Crystal & Space group & Theory & Volume magnetization μ$_{0M}$ [T] \\
\hline
K2NpO2Cl4 & C2/m & r2SCAN+rVV10 & 0.054 \\